Calculated properties

At the PW91 level, CoCuSn intermetallic in P63/mmc shows a density of states within about 0.2 eV of the Fermi level of 0.686 states/eV per atom.

According to r2SCAN, W5Mo2 intermetallic in Fmmm (ε_[010] = +1.2%, uniaxial) has a lattice constant a of 3.152 Å, a lattice constant b of 4.533 Å, a lattice constant c of 31.19 Å, a density of 16.56 g/cm³, a mean distance to the nearest neighbour of 2.727 Å and a shortest distance from W to its first shell of neighbours of 2.723 Å.